Computed values

Q: What does r2SCAN give for the neutral v_{Cu} defect in La2PdCuGe2 (space group P-6m2) (24 atoms per supercell)?
A: The average outward displacement of the defect's nearest neighbors is 0.102 Å and the largest host-atom relaxation distance is 0.102 Å.

Q: What does r²SCAN+D3(BJ) give for the neutral v_{S} defect in GaAlSeS (space group P-3m1) (32 atoms per supercell) (remark: doubtful: the cell, or its vacuum, may be too small for this result)?
A: The average outward displacement of the defect's nearest neighbors is 0.535 Å and the largest host-atom relaxation distance is 0.544 Å.